Simulation summary

We ran HSE06 on MoSi₇C₈ (space group #156) and found that its density of states within about 0.4 eV of the Fermi level is 0.076 states/eV per atom. We ran r²SCAN on TiCoAl (space group #107) and found that its formation energy is -0.39 eV per atom. We ran HISS on a neutral Zn vacancy in Zn2PBr (space group I-42d) (32-atom cell) and found that its calculated widest gap near the Fermi level is 3.038 eV and its calculated gap between filled and empty levels is 3.038 eV. When a (010)-oriented slab of Y₆N₅F (t_film ≈ 10 Å, surface ∥ parent {110}_cubic, outermost Y → In) is calculated with LDA, the work function is 4.66 eV. When Sn substituting for Mn (4-fold site) in LaMn7O12 (space group Im-3) (1 in 14) is calculated with OFR2, the density of states within about 0.4 eV of the Fermi level is 0.223 states/eV per atom, the spin polarisation near the Fermi level is 51.48 %, the net spin moment of the cell is 53 μB and the largest spin moment on one atom is 3.927 μB. When the MnFe₂Pt₂Ni (1 1 0) surface (space group #123) (slab thickness = 3.8 Å) is calculated with vdW-DF2 (remark: not the ground state), the magnetic moment is 1.93 μB per atom. When S substituting for F (3-fold site) in Na2ThF6 (space group P321) (1 in 18) is calculated with r²SCAN, the substitution energy is 5.65 eV. We ran r²SCAN on BaLaGeSn (space group Amm2) and found that its density is 5.881 g/cm³, its mean distance to the nearest neighbour is 3.102 Å and its mean distance from Ba to its 7 nearest neighbours is 3.481 Å. When the TiGeO₄ (1 0 0) surface (space group #119) (slab thickness = 7.4 Å) is calculated with r²SCAN, the surface energy is 0.90 J/m². We ran HSE06 on a neutral B vacancy in Al3BP2As2 (space group Pmm2) (72-atom cell) (remark: doubtful) and found that its net spin moment of the cell is 0.473 μB and its largest spin moment on one atom is 0.040 μB. When Ag substituting for Pt (site 3 of 3) in Y2Pt3Pd3 (space group Pmmm) (1 in 12) is calculated with r²SCAN, the lattice constant a is 4.056 Å, the lattice constant b is 4.104 Å, the lattice constant c is 8.297 Å, the mean distance from the doped site to its 12 nearest neighbours is 2.923 Å and the change in volume per atom is 0.493 %. We ran rVV10 on Ga₄SeS₃ (space group #8) and found that its electron effective mass is 0.15 electron masses.